Calculated properties

Ga6PAs5 (space group R3), neutral P-on-As antisite (site 1 of 3), 24-atom cell, from the pure elements / DFT (PBEsol) / E$_{form}$ -0.1 eV
CaTlTeI (space group R3m), neutral interstitial I, 28-atom supercell, elemental reference states / r2SCAN+rVV10 / E$_{form}$ 0.8 eV
CsSnSb (space group C2/m), neutral Sn vacancy, 36-atom supercell, elemental reference states / r2SCAN meta-GGA / E$_{form}$ 0.8 eV
MgHfPt$_2$Bi$_2$ (space group Fdd2), neutral antisite Mg on the Pt sublattice, 24-atom supercell, elemental reference states / HSE06 hybrid DFT (remark: doubtful: it includes the strain energy of another functional's geometry) / E$_{form}$ 4.1 eV
Mo3ReS5Se3 (space group Cm, #8), neutral sulfur vacancy (V_S) (site 1 of 5), 24-site supercell, all Δμ = 0 relative to the elemental phases / r2SCAN meta-GGA (remark: doubtful: it includes the strain energy of another functional's geometry) / E$_{form}$ 3.1 eV
FeRhNi$_6$ (space group P$\bar{6}$m2), neutral antisite Rh on the Ni sublattice (site 2 of 2), 24-atom supercell, elemental reference states / r2SCAN meta-GGA / E$_{form}$ 0.1 eV
ordered Hg$_{0.75}$Zn$_{0.25}$S$_{0.5}$Se$_{0.5}$ (space group Cmm2), neutral Zn vacancy, 32-atom supercell, elemental reference states / HSE06 hybrid DFT (remark: doubtful: it includes the strain energy of another functional's geometry) / E$_{form}$ 4.2 eV
RuIr$_2$NiAl$_4$ (space group P4mm), neutral antisite Ru on the Ir sublattice (14-fold site), 32-atom supercell, elemental reference states / HSE06 hybrid DFT (remark: doubtful: it includes the strain energy of another functional's geometry) / E$_{form}$ 0.1 eV
ordered Hf$_{0.25}$Zr$_{0.75}$Sb$_{0.5}$As$_{0.5}$ (space group P3m1), neutral O interstitial defect, 32-atom supercell, elemental reference states / DFT (PBEsol) / E$_{form}$ -1.9 eV
AlB2-type BaGa$_2$, neutral Ba vacancy, 24-atom simulation cell, Ba-rich chemical potentials / r2SCAN meta-GGA / E$_{form}$ 3.3 eV
CoNi$_6$Cu (space group P4/mmm), neutral antisite Co on the Ni sublattice (next to 4 Co and 8 Ni), 32-atom supercell, elemental reference states / DFT (PBEsol) / E$_{form}$ 0.0 eV
ordered Mg$_{0.4}$Zn$_{0.6}$S (space group Imm2), neutral interstitial S, 30-atom supercell, elemental reference states / HSE06 hybrid DFT (remark: doubtful: it includes the strain energy of another functional's geometry) / E$_{form}$ 1.8 eV
In$_2$GaPAs$_2$ (space group Pm), neutral P vacancy (next to 3 Ga and 1 In), 24-atom supercell, elemental reference states / HSE06 hybrid DFT (remark: doubtful: it includes the strain energy of another functional's geometry) / E$_{form}$ 2.9 eV
NbCoGe (space group F-43m), neutral Co interstitial, 48-atom cell, from the pure elements / DFT (PBEsol) / E$_{form}$ 1.5 eV
Zr$_5$V$_2$C$_2$N$_5$ (space group P1), neutral N vacancy (site 3 of 5), 28-atom supercell, elemental reference states / r2SCAN+rVV10 (remark: doubtful: the cells may differ in a second way, such as a distortion that only some of them made, so their differences needn't come from the stated change) / E$_{form}$ 3.7 eV
NbW$_3$Mo$_2$ (space group P4/mmm), neutral W vacancy (next to 4 Mo and 4 W), 24-atom supercell, elemental reference states / SCAN+rVV10 (remark: doubtful: it includes the strain energy of another functional's geometry) / E$_{form}$ 4.5 eV